Computed values

compound & functional & remark & log10 of the backward rate constant in s⁻¹ (300 °C, per site at unit coverages) \\
\hline
the reaction Mo((CH3)3CN)2(N(CH3)2)* → Mo((CH3)3CN)(N(CH3)2)* + (CH3)3CN* on Mo(321) & harmonic transition-state theory on r2SCAN+rVV10//rev-vdW-DF2 & the same calculation in rev-vdW-DF2 missed its lab check on barriers; a ligand is bound by another atom than usual & -1.4 \\